formula  case  method  remark  result
amorphous SiO2 with 4.1×10¹⁴ OH/cm²  reaction O-H* + Ru(acac)2(CO)2 → O-Ru(acac)(CO)2* + Hacac (Ru(acac)2(CO)2 = bis(acetylacetonato)dicarbonylruthenium) at a full inhibitor layer of (dimethylamino)trimethylsilane (bound by SiMe3(NMe2) + H* → SiC3H9* + C2H7N; 2.8 per nm²), less one molecule per cell,, 1.45 nm² cell  rev-vdW-DF2//r2SCAN+rVV10  not checked against measurements; one patch of a glass that a learned potential made; the slab has a lower form; the top may be a constrained point on the way into the layer  ETS relative to the separated reactants 0.51 eV; ΔE‡ shift of the TS level by the inhibitor (inhibited − uninhibited, best site on each) 0.64 eV
bare W(110)  reaction [C6H5N]H* + Y(MeCp)3 → [C6H5N]Y(MeCp)2* + MeCpH (Y(MeCp)3 = tris(methylcyclopentadienyl)yttrium) at a full inhibitor layer of aniline (bound by aniline → C6H6N* + ½ H2; 2.7 per nm²), 1.48 nm² cell  optB88-vdW//r2SCAN+rVV10  not checked against measurements  ETS relative to the separated reactants 0.70 eV; activation energy from the adsorbed state 1.93 eV; final-state energy with products adsorbed, relative to reactants at infinite separation -0.17 eV; reaction energy from the separated reactants to the separated products 0.68 eV
amorphous HfO2 with 6.7×10¹⁴ OH/cm²  reaction HfCl4 → HfCl3* + Cl* at a full inhibitor layer of benzoic acid (bound by PhCOOH + OH* → C7H5O2* + H2O; 5.0 per nm²), 1.19 nm² cell  ωB97M-V//r2SCAN+rVV10  not checked against measurements; a higher saddle may lie on the way; one patch of a glass that a learned potential made  ETS relative to the separated reactants 1.61 eV; activation energy from the adsorbed state 2.11 eV; ΔE‡ shift of the TS level by the inhibitor (inhibited − uninhibited, best site on each) 4.16 eV
clean Ru(0001)  reaction Ru(tmm)(CO)3 → C7H5O3Ru* + H* (by C-H scission; Ru(tmm)(CO)3 = tricarbonyl(trimethylenemethane)ruthenium) at a full inhibitor layer of octylphosphonic acid (bound by OctPO3H2 → PC8H18O3* + ½ H2; 5.7 per nm²), less one molecule per cell,, 1.57 nm² cell  rev-vdW-DF2//r2SCAN+rVV10  not checked against measurements; from a constrained structure, not a true saddle; the reference layer relaxed to a lower form  ETS relative to the separated reactants 3.23 eV; activation energy from the adsorbed state 3.78 eV; ΔE‡ shift of the TS level by the inhibitor (inhibited − uninhibited, best site on each) 6.26 eV
bare TiN(100) surface  reaction InMe3 → C3H8In* + H* (by C-H scission, on the surface's metal atoms; InMe3 = trimethylindium) at a full inhibitor layer of butanethiol (bound by BuSH → C4H9S* + ½ H2; 5.6 per nm²), less one molecule per cell,, 1.78 nm² cell  r2SCAN+rVV10  not checked against measurements; from a constrained structure, not a true saddle; the reference layer relaxed to a lower form  ETS relative to the separated reactants 2.06 eV; ΔE‡ shift of the TS level by the inhibitor (inhibited − uninhibited, best site on each) 1.73 eV
hydroxylated monoclinic ZrO2(-111) with 4.5 bridging OH nm⁻²  reaction MoO2(acac)2 → MoO2(acac)* + acac* (MoO2(acac)2 = bis(acetylacetonato)dioxomolybdenum), 1.33 nm² cell  optB88-vdW//r2SCAN+rVV10  r2SCAN+rVV10 missed its lab check on barriers; a lower path may exist; the saddle may be that of another motion  ETS relative to the separated reactants -1.20 eV
clean Cu(100)  reaction MoCl5 → MoCl4* + Cl* at a full inhibitor layer of (dimethylamino)trimethylsilane (bound by SiMe3(NMe2) → SiC5H14N* + ½ H2; 2.0 per nm²), 1.01 nm² cell  rev-vdW-DF2//r2SCAN+rVV10  not checked against measurements; an unconfirmed saddle  ETS relative to the separated reactants -1.43 eV; ΔE‡ shift of the TS level by the inhibitor (inhibited − uninhibited, best site on each) 1.52 eV
clean Mo(110)  reaction [C7H5O2]* + MoO2Cl2 → Cl* + [C7H5O2]MoO2Cl* at a full inhibitor layer of benzoic acid (bound by PhCOOH → C7H5O2* + ½ H2; 2.0 per nm²), 1.54 nm² cell  rev-vdW-DF2//r2SCAN+rVV10  not checked against measurements; a lower path may exist; from a constrained structure, not a true saddle; the top may be a constrained point on the way into the layer  ETS relative to the separated reactants -0.50 eV
hydroxylated w-ZnO(0001) with 5.6 bridging OH nm⁻²  reaction O-H* + Hf(NMe2)4 → O-Hf(NMe2)3* + HNMe2 (Hf(NMe2)4 = tetrakis(dimethylamido)hafnium) at a full inhibitor layer of (dimethylamino)trimethylsilane (bound by SiMe3(NMe2) + H* → SiC3H9* + C2H7N; 2.8 per nm²), 1.44 nm² cell  r2SCAN+rVV10  not checked against measurements; the polar slab has an unscreened field  ETS relative to the separated reactants 2.29 eV; activation energy from the adsorbed state 2.85 eV; ΔE‡ shift of the TS level by the inhibitor (inhibited − uninhibited, best site on each) 5.31 eV; final-state energy with products adsorbed, relative to reactants at infinite separation 1.50 eV; reaction energy from the separated reactants to the separated products 0.86 eV
NH2/NH-terminated amorphous Si3N4 (4.3 NH2/nm², 4.3 NH/nm²)  reaction N-H* + Hf(NMe2)4 → N-Hf(NMe2)3* + HNMe2 (Hf(NMe2)4 = tetrakis(dimethylamido)hafnium) at a full inhibitor layer of octylphosphonic acid (bound by OctPO3H2 + NH2* → PC8H18O3* + NH3; 4.3 per nm²), less one molecule per cell,, 1.16 nm² cell  r2SCAN+rVV10  not checked against measurements; from a constrained structure, not a true saddle; its edge-sharing tetrahedra may be unusually reactive; one patch of a glass that a learned potential made; the reference layer relaxed to a lower form; the slab has a lower form  ETS relative to the separated reactants 4.42 eV; activation energy from the adsorbed state 5.08 eV; ΔE‡ shift of the TS level by the inhibitor (inhibited − uninhibited, best site on each) 5.33 eV
amorphous-like RuO2 layer on Ru(0001) with 3.8 surface OH per nm² (modelling Ru's native oxide)  reaction O-H* + Hf(NMe2)4 → O-Hf(NMe2)3* + HNMe2 (Hf(NMe2)4 = tetrakis(dimethylamido)hafnium) at a full inhibitor layer of bis(dimethylamino)dimethylsilane (bound by SiMe2(NMe2)2 + H* → SiC4H12N* + C2H7N; 1.9 per nm²), 1.57 nm² cell  optB88-vdW//r2SCAN+rVV10  not checked against measurements; its electronic state is in doubt; one patch of a glass that a learned potential made; the top may be a constrained point on the way into the layer  ETS relative to the separated reactants -0.24 eV; ΔE‡ shift of the TS level by the inhibitor (inhibited − uninhibited, best site on each) 2.98 eV
amorphous Al2O3 with 7.2×10¹⁴ OH/cm²  reaction MoCl5 → MoCl4* + Cl* at a full inhibitor layer of FC6H4NH2 (bound by FC6H4NH2 + OH* → C6H5NF* + H2O; 3.6 per nm²), 1.11 nm² cell  r2SCAN+rVV10  not checked against measurements; an unconfirmed saddle; one patch of a glass that a learned potential made; the slab has a lower form  ETS relative to the separated reactants 0.09 eV; ΔE‡ shift of the TS level by the inhibitor (inhibited − uninhibited, best site on each) 1.85 eV
amorphous TiO2 with 4.1×10¹⁴ OH/cm²  reaction O-H* + TiCl4 → O-TiCl3* + HCl at a full inhibitor layer of acetylacetone (enol) (bound by Hacac + OH* → C5H7O2* + H2O; 2.0 per nm²), less one molecule per cell,, 1.46 nm² cell  r2SCAN+rVV10  not checked against measurements; one patch of a glass that a learned potential made  ETS relative to the separated reactants -0.36 eV; activation energy from the adsorbed state 0.59 eV; ΔE‡ shift of the TS level by the inhibitor (inhibited − uninhibited, best site on each) 0.72 eV; final-state energy with products adsorbed, relative to reactants at infinite separation -0.77 eV; reaction energy from the separated reactants to the separated products -0.40 eV
clean Pt(111)  reaction Ru(EtCp)(dmpd) → Ru(EtCp)* + dmpd* (Ru(EtCp)(dmpd) = (2,4-dimethylpentadienyl)(ethylcyclopentadienyl)ruthenium), 1.07 nm² cell  optB88-vdW//r2SCAN+rVV10  r2SCAN+rVV10 missed its lab check on barriers; a higher saddle may lie on the way; crowded by its periodic images; its electronic state is in doubt; the saddle may be that of another motion  ETS relative to the separated reactants -1.42 eV
silicon (100)-(2×1) surface in which every dimer carries one OH group and one hydrogen atom (OH always on the same side of the row)  reaction O-[C3H9Si]* + MoCl5 → O-MoCl4* + [C3H9Si]Cl at a full inhibitor layer of (dimethylamino)trimethylsilane (bound by SiMe3(NMe2) + H* → SiC3H9* + C2H7N; 3.4 per nm²), 1.18 nm² cell  optB88-vdW//r2SCAN+rVV10  not checked against measurements; an electron may have moved between the precursor and the surface; from a constrained structure, not a true saddle  ETS relative to the separated reactants 3.83 eV; activation energy from the adsorbed state 4.64 eV